First-principles data

DFT (r2SCAN) predicts that one Ar atom captured by the Mo monovacancy in cubic Mo$_{3}$Al (Pm$\bar{3}$n, cubic) (Ar next to 6 Mo and 4 Al) has a shortest argon-molybdenum distance of 2.54 Å, a shortest argon-aluminum distance of 2.64 Å and a distance from Ar to the nearest ideal Mo lattice site (vacant) of 0.51 Å.